{"formula": "Ge3Si3N8", "sg": "P-6", "case": "-1.6% biaxial strain in the (0001) plane", "xc": "GGA-PBEsol", "strain normal to the (0001) plane [%]": 0.735}
{"formula": "MgCdZn2O4", "sg": "P3m1, no. 156", "case": "-1.5% equibiaxial strain in (0001)", "xc": "GGA-PBE", "strain normal to the (0001) plane [%]": 1.251}
{"formula": "GdCu5", "sg": "P6/mmm", "case": "+2% biaxial strain in the (0001) plane", "xc": "GGA-PBEsol", "strain normal to the (0001) plane [%]": -1.775}
{"formula": "RuPt", "sg": "R-3m", "case": "-0.5% biaxial strain in the (0001) plane", "xc": "r²SCAN", "strain normal to the (0001) plane [%]": 0.337}
{"formula": "TiPS3", "sg": "R-3, no. 148", "case": "+2% equibiaxial strain in (0001)", "xc": "PBE+D3(BJ)", "strain normal to the (0001) plane [%]": -1.765}
{"formula": "51R-silicon carbide", "case": "-1% equibiaxial strain in (0001)", "xc": "GGA-PBEsol", "strain normal to the (0001) plane [%]": 0.219}
{"formula": "GeSi5C5Sn", "sg": "R3, no. 146", "case": "+2% equibiaxial strain in (0001)", "xc": "GGA-PBE", "strain normal to the (0001) plane [%]": -0.379}
{"formula": "GaSc3O6", "sg": "R3, no. 146", "case": "+1% equibiaxial strain in (0001)", "xc": "r²SCAN", "strain normal to the (0001) plane [%]": -0.893}
{"formula": "Si7C3Ge4", "sg": "R3m, no. 160", "case": "-2% equibiaxial strain in (0001)", "xc": "GGA-PBE", "strain normal to the (0001) plane [%]": 1.127}
{"formula": "Hf2Nb2CrN5", "sg": "R3m", "case": "-4.5% biaxial strain in the (0001) plane", "xc": "GGA-PBEsol", "strain normal to the (0001) plane [%]": 4.553}
{"formula": "nevskite (BiSe)", "sg": "P-3m1", "case": "-1% biaxial strain in the (0001) plane", "xc": "r2SCAN+D3(BJ)", "strain normal to the (0001) plane [%]": 1.329}
{"formula": "InGaSSe", "sg": "P3m1, no. 156", "case": "+1.2% equibiaxial strain in (0001)", "xc": "PBE+D3(BJ)", "strain normal to the (0001) plane [%]": -0.786}
{"formula": "HfWCSi", "sg": "R3m, no. 160", "case": "-1% equibiaxial strain in (0001)", "xc": "GGA-PBEsol", "strain normal to the (0001) plane [%]": 1.308}
{"formula": "Ge2Ga2Te5", "sg": "P-3m1, no. 164", "case": "+1% equibiaxial strain in (0001)", "xc": "rev-vdW-DF2", "strain normal to the (0001) plane [%]": -1.281}
{"formula": "ordered SnS0.2Se0.8", "sg": "R-3m, no. 166", "case": "-1% equibiaxial strain in (0001)", "xc": "GGA-PBEsol", "strain normal to the (0001) plane [%]": 1.117}
{"formula": "ordered PdSe0.75S1.25", "sg": "R3, no. 146", "case": "+1.6% equibiaxial strain in (0001)", "xc": "r²SCAN", "strain normal to the (0001) plane [%]": -1.629}